Calculated properties

[DFT (PBE)] tetragonal Fe7Co4Ni3 (P4/mmm, #123), -1% [001] uniaxial strain: a-axis length = 2.711 Å, lattice parameter c = 21.94 Å, ρ_calc = 8.270 g/cm³, mean nearest-neighbor separation = 2.467 Å, minimum first-shell distance around Co = 2.431 Å, d_max from Co to its first coordination shell = 3.041 Å
[r2SCAN meta-GGA] PbCdTe2 (I4/mcm), at 3 GPa: a-axis length = 7.913 Å, lattice parameter c = 7.331 Å, ρ_calc = 8.318 g/cm³, mean nearest-neighbor separation = 2.988 Å, minimum first-shell distance around Pb = 3.400 Å, d_max from Pb to its first coordination shell = 3.956 Å
[rVV10] orthorhombic CoPbH3 (Cmcm, #63), -1.2% biaxial strain parallel to (010): a-axis length = 3.261 Å, lattice parameter c = 5.012 Å, ρ_calc = 7.737 g/cm³, mean nearest-neighbor separation = 1.495 Å, d_max from H to its first coordination shell = 1.632 Å
[DFT (PBE)] trigonal SnGe (P3m1, #156): a-axis length = 4.387 Å, lattice parameter c = 14.41 Å, ρ_calc = 5.293 g/cm³, mean nearest-neighbor separation = 2.667 Å, minimum pair distance r_min around Sn sites = 2.661 Å
[DFT (PBEsol)] trigonal Co2NiSi6 (P-3m1, #164): a-axis length = 3.759 Å, lattice parameter c = 9.266 Å, ρ_calc = 5.054 g/cm³, mean nearest-neighbor separation = 2.285 Å
[DFT (PBE)] rhombohedral Ti4CN3 (R-3m, #166), -3% biaxial strain parallel to (0001): a-axis length = 2.927 Å, lattice parameter c = 30.14 Å, ρ_calc = 5.468 g/cm³, mean nearest-neighbor separation = 2.097 Å, minimum first-shell distance around N = 2.094 Å, d_max from N to its first coordination shell = 2.130 Å
[r2SCAN meta-GGA] tetragonal copper dialuminide (CuAl2) (I4/mmm, #139): a-axis length = 2.744 Å, lattice parameter c = 11.30 Å, ρ_calc = 4.587 g/cm³, mean nearest-neighbor separation = 2.611 Å, minimum first-shell distance around Al = 2.611 Å, d_max from Al to its first coordination shell = 2.900 Å [lab value: a = 4.05, c = 5.8 Å (θ' (tetragonal), semicoherent precipitate in Al-Cu alloy); CuAl2 (I4/mcm): density 4.35 g/cm³]
[DFT (PBE)] trigonal Zn6S3Se2Te (P3m1, #156): a-axis length = 4.003 Å, lattice parameter c = 19.63 Å, ρ_calc = 4.718 g/cm³, mean nearest-neighbor separation = 2.409 Å